Computed values

[PBE] AsSbSeTe2, sheet: average in-plane Young's modulus of the sheet = 6.67 N/m
[SevenNet-l3i5 (machine-learned potential)] HfPtSi (space group F-43m) (remark: without LO-TO splitting): ω_max(Γ) = 232 cm-1
[PBE] CrNi3 (space group R-3m, rhombohedral), (0001)-plane biaxial strain: -3.6%: atomic volume = 10.5 Å^3/atom
[PBE] Na8VBi4 (space group Fd-3m, cubic): total magnetic moment per atom = 0.08 μ_B/atom
[r²SCAN] KSnAs (space group P63mc): bulk elastic modulus = 29 GPa
[LDA] Li2TaNbO6 (space group R3, rhombohedral): a-axis length = 5.078 Å, length of lattice vector c = 13.69 Å, mass density = 6.254 g cm⁻³, average nearest-neighbour interatomic distance = 1.921 Å
[PBE] GeSiO4 (space group P-3m1, trigonal), under 4 GPa: volume change = -2.960 %
[PBE+U] InVNbO6 (space group P42nm): a-axis length = 4.765 Å, length of lattice vector c = 9.464 Å